{"compound": "electron-induced dipolar dissociation of gaseous SiFClI into F⁻ and SiClI⁺", "method": "CCSD(T)//ωB97X-D3(BJ)", "remark": "not checked against measurements", "thermochemical threshold E_th(0 K) [eV]": 10.41}